Computed values

We ran DFT (r2SCAN) on orthorhombic RhPdGe2 (space group No. 26) and found that its ħω_p is 3.6 eV, its rms Fermi velocity is 0.47 ×10⁶ m/s, its Allen–Dynes logarithmically averaged phonon energy is 13 meV, its ħω̄_2 is 17 meV, its electron-phonon coupling constant λ times mean square phonon energy is 140 meV² and its energy below which phonons contribute 50% of the EPC constant λ is 14 meV.
When hexagonal Zr6PtSb2 (space group No. 189) is calculated with PBEsol + spin-orbit coupling, the ħω_p is 3.2 eV, the rms Fermi velocity is 0.34 ×10⁶ m/s, the N(EF) for both spins is 0.70 per eV per atom, the λep is 0.37, the transport electron-phonon coupling constant is 0.40 and the phonon energy at which the cumulative transport electron-phonon coupling reaches half its total is 16 meV.
When ZrIn2 (space group I41/amd) is calculated with DFT (r2SCAN), the ħω_p is 3.5 eV, the rms Fermi velocity is 0.59 ×10⁶ m/s, the Allen–Dynes logarithmically averaged phonon energy is 14 meV, the ħω̄_2 is 16 meV, the electron-phonon coupling constant λ times mean square phonon energy is 59 meV² and the energy below which phonons contribute 50% of the EPC constant λ is 14 meV.
When tetragonal La2InGe2 (space group No. 127) is calculated with DFT (r2SCAN), the ħω_p is 3.2 eV, the rms Fermi velocity is 0.47 ×10⁶ m/s, the Allen–Dynes logarithmically averaged phonon energy is 11 meV, the ħω̄_2 is 13 meV, the electron-phonon coupling constant λ times mean square phonon energy is 90 meV² and the energy below which phonons contribute 50% of the EPC constant λ is 11 meV.
We ran DFT (r2SCAN) on orthorhombic TaTe3 (space group No. 63) and found that its ħω_p is 3.1 eV, its rms Fermi velocity is 0.49 ×10⁶ m/s, its N(EF) for both spins is 0.44 per eV per atom, its λep is 0.51, its transport electron-phonon coupling constant is 0.50 and its phonon energy at which the cumulative transport electron-phonon coupling reaches half its total is 11 meV.
When Pt7Sb (space group Fm-3m) is calculated with DFT (r2SCAN), the ħω_p is 3.8 eV, the rms Fermi velocity is 0.26 ×10⁶ m/s, the Allen–Dynes logarithmically averaged phonon energy is 6.9 meV, the ħω̄_2 is 9.4 meV, the electron-phonon coupling constant λ times mean square phonon energy is 60 meV² and the energy below which phonons contribute 50% of the EPC constant λ is 6.9 meV.
When orthorhombic dimolybdenum carbide is calculated with DFT (r2SCAN), the ħω_p is 4.7 eV, the rms Fermi velocity is 0.44 ×10⁶ m/s, the Allen–Dynes logarithmically averaged phonon energy is 23 meV, the ħω̄_2 is 33 meV, the electron-phonon coupling constant λ times mean square phonon energy is 770 meV² and the energy below which phonons contribute 50% of the EPC constant λ is 21 meV.
When tetragonal TaRh3Al2 (space group No. 123) is calculated with DFT (r2SCAN), the ħω_p is 5.4 eV, the rms Fermi velocity is 0.73 ×10⁶ m/s, the N(EF) for both spins is 0.30 per eV per atom, the λep is 0.32, the transport electron-phonon coupling constant is 0.31 and the phonon energy at which the cumulative transport electron-phonon coupling reaches half its total is 12 meV.
We ran DFT (r2SCAN) on hexagonal YNi2Al3 (space group No. 191) and found that its ħω_p is 4.0 eV, its rms Fermi velocity is 0.50 ×10⁶ m/s, its N(EF) for both spins is 0.39 per eV per atom, its λep is 0.23, its transport electron-phonon coupling constant is 0.23 and its phonon energy at which the cumulative transport electron-phonon coupling reaches half its total is 21 meV.
We ran DFT (PBEsol) on hexagonal GdNiIn (space group No. 189) and found that its ħω_p (majority spin) is 2.5 eV, its majority-spin density of states at the Fermi level is 0.43 per eV per atom, its majority-spin electron–phonon coupling constant λ is 0.58, its majority-spin transport electron-phonon coupling constant is 0.55, its Drude plasma energy ħω_p in the minority-spin channel is 2.4 eV and its minority-spin electronic density of states N_↓(EF) is 0.51 per eV per atom.
We ran DFT (r2SCAN) on Rh2Sb (space group Pnma) and found that its a-axis plasma energy is 2.2 eV, its plasma frequency along the b axis is 2.5 eV and its plasma energy along the c axis is 2.7 eV.
We ran PBEsol + spin-orbit coupling on Sc2MgIr4Ga (space group P4/mmm) and found that its ħω_p is 4.6 eV, its rms Fermi velocity is 0.62 ×10⁶ m/s, its N(EF) for both spins is 0.31 per eV per atom, its λep is 0.15, its transport electron-phonon coupling constant is 0.15 and its phonon energy at which the cumulative transport electron-phonon coupling reaches half its total is 14 meV.
When hexagonal LaAg2Zn3 (space group No. 191) is calculated with DFT (r2SCAN), the a-axis plasma energy is 5.0 eV and the plasma energy along the c axis is 5.3 eV.
We ran DFT (r2SCAN) on ScRhGa5 (space group P4/mmm) and found that its ħω_p is 5.3 eV, its rms Fermi velocity is 0.82 ×10⁶ m/s, its N(EF) for both spins is 0.27 per eV per atom, its λep is 0.38, its transport electron-phonon coupling constant is 0.39 and its phonon energy at which the cumulative transport electron-phonon coupling reaches half its total is 16 meV.
We ran PBEsol + spin-orbit coupling on W3Mo (space group I4/mmm) and found that its ħω_p is 7.0 eV, its rms Fermi velocity is 0.82 ×10⁶ m/s, its Allen–Dynes logarithmically averaged phonon energy is 20 meV, its ħω̄_2 is 22 meV, its electron-phonon coupling constant λ times mean square phonon energy is 130 meV² and its energy below which phonons contribute 50% of the EPC constant λ is 20 meV.
We ran DFT (r2SCAN) on orthorhombic Ru5Si3 (space group No. 55) and found that its a-axis plasma energy is 2.5 eV, its plasma frequency along the b axis is 2.4 eV and its plasma energy along the c axis is 4.0 eV.